{"formula": "monoclinic hafnium triselenide", "sg": "P2_1/m, no. 11", "case": "Pd replacing Se (site 3 of 3), 1 out of 24", "xc": "rVV10", "energy of substitution [eV]": 1.9}
{"formula": "SnNb2MoS8", "sg": "P3m1", "case": "neutral S vacancy (site 7 of 8), 36-atom cell", "xc": "r²SCAN", "N(E) within ~0.4 eV of EF [states/eV per atom]": 0.337, "DOS spin polarization near EF [%]": -20.60, "net spin magnetization integrated over the cell [μB]": 6.429, "largest atomic spin magnetic moment [μB]": 0.490}
{"formula": "rhombohedral Pd8AuSn6", "sg": "R-3, no. 148", "xc": "PET-OMat-S (machine-learned potential)", "formation energy per atom [eV per atom]": -0.4}
{"formula": "trigonal In4Sn4BiSb3", "sg": "P3m1, no. 156", "xc": "MACE-MPA-0 (machine-learned potential)", "θD from elastic constants [K]": 144.6}